Computed values

Within r²SCAN, Co2Si-type distrontium germanide (300 K) is found to have a frequency ω at which the normalized cumulative κ_L of 100 nm grains reaches 50% of 48 cm^-1 and a frequency ω at which the normalized cumulative κ_L of 100 nm grains reaches 90% of 118 cm^-1.

Within r²SCAN, Ca2Hf3S8 [C2/m] (at 600 K) is found to have a frequency ω at which the normalized cumulative κ_L of 100 nm grains reaches 50% of 42 cm^-1 and a frequency ω at which the normalized cumulative κ_L of 100 nm grains reaches 90% of 117 cm^-1.

InSbSe [Cm, monoclinic] (600 K) was studied in r2SCAN+rVV10, where its frequency ω at which the normalized cumulative κ_L of 100 nm grains reaches 50% equals 37 cm^-1 and its frequency ω at which the normalized cumulative κ_L of 100 nm grains reaches 90% equals 74 cm^-1.

Within r²SCAN, LaGaOSe₂ [Pca2₁, orthorhombic] (600 K) is found to have a frequency ω at which the normalized cumulative κ_L of 100 nm grains reaches 50% of 54 cm^-1 and a frequency ω at which the normalized cumulative κ_L of 100 nm grains reaches 90% of 271 cm^-1.

GaGeSe [R3̄m, rhombohedral] (300 K) was studied in r2SCAN+rVV10, where its frequency ω at which the normalized cumulative κ_L of 100 nm grains reaches 50% equals 70 cm^-1 and its frequency ω at which the normalized cumulative κ_L of 100 nm grains reaches 90% equals 123 cm^-1.

Ba₂AgP [R3̄m, rhombohedral] (300 K) was studied in r2SCAN+rVV10, where its frequency ω at which the normalized cumulative κ_L of 100 nm grains reaches 50% equals 38 cm^-1 and its frequency ω at which the normalized cumulative κ_L of 100 nm grains reaches 90% equals 88 cm^-1.

Sr₃V₂O₃S₄ [P6₃, hexagonal] (600 K) was studied in r²SCAN, where its frequency ω at which the normalized cumulative κ_L of 100 nm grains reaches 50% equals 44 cm^-1 and its frequency ω at which the normalized cumulative κ_L of 100 nm grains reaches 90% equals 219 cm^-1.

MgSnF6 [R-3] (at 600 K) was studied in r²SCAN, where its frequency ω at which the normalized cumulative κ_L of 100 nm grains reaches 50% equals 73 cm^-1 and its frequency ω at which the normalized cumulative κ_L of 100 nm grains reaches 90% equals 224 cm^-1.

chalcopyrite BeSnAs₂ [I4̄2d, tetragonal] (300 K) was studied in r²SCAN, where its frequency ω at which the normalized cumulative κ_L of 100 nm grains reaches 50% equals 74 cm^-1 and its frequency ω at which the normalized cumulative κ_L of 100 nm grains reaches 90% equals 175 cm^-1.

Within r²SCAN, La₂InSbO₇ [Imma, orthorhombic] (300 K) is found to have a frequency ω at which the normalized cumulative κ_L of 100 nm grains reaches 50% of 76 cm^-1 and a frequency ω at which the normalized cumulative κ_L of 100 nm grains reaches 90% of 240 cm^-1.

barium monoferrite [Cmc2₁, orthorhombic] (600 K) was studied in r2SCAN+U, where its frequency ω at which the normalized cumulative κ_L of 100 nm grains reaches 50% equals 46 cm^-1 and its frequency ω at which the normalized cumulative κ_L of 100 nm grains reaches 90% equals 201 cm^-1.

Within r²SCAN, Pr4O4Se3 [Amm2] (at 600 K) is found to have a frequency ω at which the normalized cumulative κ_L of 100 nm grains reaches 50% of 68 cm^-1 and a frequency ω at which the normalized cumulative κ_L of 100 nm grains reaches 90% of 357 cm^-1.